{"formula": "amorphous 1:2:1 indium-gallium-zinc oxide", "case": "Ga atom (neighbours O at 1.84, 1.85 and 1.86 Å; H at 1.62 Å; nearest metal Zn at 3.00 Å; 1.62 Å from the defect) at an O vacancy holding two H (charge +2; as one H on metal and a hydroxyl; the missing O was bonded to 2 Ga and 1 Zn; nearest metals Ga at 1.7 Å, Zn at 2.1 Å, Ga at 2.9 Å, Ga at 3.1 Å and Zn at 3.3 Å)", "xc": "HSE06 ΔSCF on r2SCAN geometries", "remark": "not checked against measurements; a learned potential made the glass; includes a lasting rearrangement of the glass; without the cell's charged background, about 0.2 eV higher per unit of positive charge", "Ga 2p XPS binding energy shift vs. the mean over Ga atoms in the defect-free film [eV]": 0.06}
{"formula": "amorphous 1:3:6 indium-gallium-zinc oxide", "case": "Ga atom (neighbours O at 1.80, 1.80 and 1.80 Å; H at 1.68 Å; nearest metal Ga at 3.03 Å; 1.68 Å from the defect) at an O vacancy holding one H (charge +1; as H on metal; the missing O was bonded to 2 Ga and 1 Zn; nearest metals Ga at 1.8 Å, Ga at 1.8 Å, Zn at 2.6 Å, Zn at 3.2 Å and Ga at 3.4 Å)", "xc": "LAK ΔSCF on r2SCAN geometries", "remark": "not checked against measurements; a learned potential made the glass; without the cell's charged background, about 0.2 eV higher per unit of positive charge", "Ga 2p XPS binding energy shift vs. the mean over Ga atoms in the defect-free film [eV]": 0.09}
{"formula": "amorphous gallium zinc oxide with an atomic Ga:Zn ratio of 1:1", "case": "Ga atom (with a share of the trapped electrons; neighbours O at 1.87, 1.91 and 1.93 Å; nearest metal Ga at 2.49 Å; 2.54 Å from the defect) at interstitial H (charge -1; as a hydroxyl; nearest metals Ga at 2.5 Å, Zn at 2.6 Å, Zn at 2.8 Å, Zn at 2.8 Å and Ga at 3.1 Å)", "xc": "r2SCAN ΔSCF", "remark": "not checked against measurements; a learned potential made the glass; metals trap two of the electrons; includes a lasting rearrangement of the glass; without the cell's charged background, about 0.2 eV higher per unit of positive charge", "Ga 2p XPS binding energy shift vs. the mean over Ga atoms in the defect-free film [eV]": -0.48}
{"formula": "amorphous-phase InGaZnO4", "case": "nearest metal to an H on metal at interstitial H (charge -1)", "xc": "LAK ΔSCF on r2SCAN geometries", "remark": "not checked against measurements; a learned potential made the glass; without the cell's charged background, about 0.2 eV higher per unit of positive charge; some sites aren't minima in HSE06; some sites include a lasting rearrangement of the glass; most sites probably have a lower form", "avg. ΔBE(Ga 2p) (18 Ga sites, vs. mean Ga BE of the defect-free film) [eV]": -0.17, "lowest Ga 2p binding energy shift among 18 Ga sites with respect to the Ga average in the defect-free film [eV]": -0.49, "maximum ΔEB(Ga 2p) over 18 Ga-occupied sites, referenced to the mean for Ga in the defect-free film [eV]": 0.48, "Ga 2p core-level binding energy shift relative to the Ga average in the defect-free film, averaged over the 8 sites bonded to 4 O and 1 H [eV]": -0.21}
{"formula": "amorphous In-Ga oxide (In:Ga = 2:1)", "case": "Ga atom (with a share of the trapped electrons; neighbours O at 1.90, 1.97 and 1.97 Å; nearest metal In at 3.06 Å; 1.5 Å from the defect) at an O vacancy (charge 0; the missing O was bonded to 2 In and 1 Ga; nearest metals Ga at 1.5 Å, In at 1.9 Å, In at 2.4 Å, In at 3.2 Å and Ga at 3.3 Å)", "xc": "LAK ΔSCF on r2SCAN geometries", "remark": "not checked against measurements; a learned potential made the glass", "Ga 2p XPS binding energy shift vs. the mean over Ga atoms in the defect-free film [eV]": -0.38}
{"formula": "amorphous indium gallium oxide with an atomic In:Ga ratio of 1:2", "case": "Ga atom (with a share of the trapped electrons; neighbours O at 1.92, 1.94 and 1.95 Å; nearest metal Ga at 2.68 Å; 1.64 Å from the defect) at an O vacancy (charge 0; the missing O was bonded to 3 Ga; nearest metals Ga at 1.5 Å, Ga at 1.6 Å, Ga at 2.6 Å, In at 3.1 Å and Ga at 3.4 Å)", "xc": "r2SCAN ΔSCF", "remark": "not checked against measurements; a learned potential made the glass", "Ga 2p XPS binding energy shift vs. the mean over Ga atoms in the defect-free film [eV]": -0.67}
{"formula": "monoclinic gallia", "case": "complex of lithium at an interstitial site and carbon at the oxygen position, charge +1, on the O site with 3 Ga at 1.84 to 1.94 Å, atom: Ga with 3 O at 1.82 to 1.93 Å, 1 C at 1.93 Å and 1 Li at 2.47 Å, 1.9 Å from the defect", "xc": "r2SCAN ΔSCF", "remark": "such values missed their lab check, which had only other elements", "ΔEB(Ga 2p) relative to the same site in the perfect lattice [eV]": -0.02, "Ga 2p binding energy minus its site-averaged value in the defect-free lattice [eV]": 0.02, "initial-state component of the gallium 2p XPS chemical shift, referenced to the same crystallographic site in the defect-free host [eV]": 0.30, "final-state contribution to the Ga 2p core-level shift relative to the same site in the perfect crystal [eV]": -0.32}
{"formula": "amorphous indium gallium oxide with an atomic In:Ga ratio of 1:5", "case": "Ga atom (with a share of the trapped electrons; neighbours O at 1.91, 1.94, 2.09 and 2.25 Å; nearest metal Ga at 2.65 Å; 1.48 Å from the defect) at an O vacancy (charge 0; the missing O was bonded to 3 Ga; nearest metals Ga at 1.5 Å, Ga at 1.6 Å, Ga at 2.1 Å, Ga at 3.3 Å and Ga at 3.4 Å)", "xc": "r2SCAN ΔSCF", "remark": "not checked against measurements; a learned potential made the glass", "Ga 2p XPS binding energy shift vs. the mean over Ga atoms in the defect-free film [eV]": 0.00}